First-principles data

Formula & Space group & Method & Remark & Result \\
\hline
FrPtCl5F & Cm & DFT-HSE06 & - & mean atomic volume 30.0 Å^3/atom \\
ordered Bi2AsSe1.5S0.5 & Cm & evGW@r2SCAN & doubtful: the step to a band edge, which was taken from another method's bands, may not hold here & calculated band gap 0.61 eV \\
SnHgSr & P6_3mc & DFT-HSE06 & - & calculated band gap 0.00 eV \\
Sn2O & P-3m1 & DFT-PBEsol & - & lowest q = 0 optical phonon frequency ν_opt (minus sign if imaginary) -148.2 1/cm \\